gaseous YCl2I⁻, doublet, anion of: dichloroiodoyttrium / ωB97X-D3(BJ) / Hirshfeld charge on the Y atom 0.17 e / Hirshfeld charge on each Cl atom -0.39 e / Hirshfeld charge on the I atom -0.39 e / Hirshfeld spin population on the Y atom 0.93 / Hirshfeld spin population on each Cl atom 0.02 / Hirshfeld spin population on the I atom 0.03
dissociation of adsorbed CH3N into adsorbed CH3 and N on the Si/Ti-terminated Ti5Si3(0001) surface / rev-vdW-DF2 (remark: this method missed its lab check; the program warned about an electronic state) / activation barrier from the adsorbed reactant 1.39 eV